Computed values

Task: estimate the HSE06 result for Cl on O's site next to Sr on Zr's site in monoclinic ZrO2 (P21/c) (charge -2, spin 1/2, on the O site with 3 Zr at a mean 2.09 Å, about C1 symmetry, nucleus: Cl with 2 Zr at 2.45 to 2.49 Å, 2 O at 2.60 to 2.68 Å and 1 Sr at 2.74 Å, part of the defect, 2.49 Å from the atom with the most spin) (remark: the sign means little, as η is near 1).
Answer: ³⁵Cl NQCC -13.3 MHz and ηQ 0.98

Q: What does HSE06 give for a Cl-on-O substitution (Cl_O) in cubic yttrium oxide (charge -1, spin 1, about C1 symmetry, nucleus: Cl with 4 Y at 2.54 to 2.75 Å and 2 O at 2.90 Å, part of the defect, 2.66 Å from the atom with the most spin)?
A: The ³⁵Cl NQCC is -4.78 MHz, the ηQ is 0.88, the spin-up minus spin-down electron count in the atom's Voronoi cell is 0.013 electrons, the PAW-sphere s spin population of the atom is 0.001 electrons, the l = 1 component of the spin population in the atom's PAW sphere is 0.002 electrons and the d contribution to the site's PAW-sphere spin magnetisation is 0.002 electrons.